With PBE, we obtain for Nb4AsP3 in C2, #5 (+1.2% [010] uniaxial strain) a maximum first-shell P–neighbour separation r_max of 2.581 angstrom and a mean transverse normal strain of -0.310 %.